{"formula": "Co6Ti7 (10-11)", "sg": "R-3m", "case": "4.2 Å film", "xc": "vdW-DF-C09", "remark": "doubtful: the result may owe much to the strain of another method's geometry", "work function [eV]": 3.5}